First-principles data

crystal; space group; functional; enthalpy of formation [eV/atom]
CaMn2As2 (calcium manganese arsenide); I4/mmm; r2SCAN meta-GGA; -0.83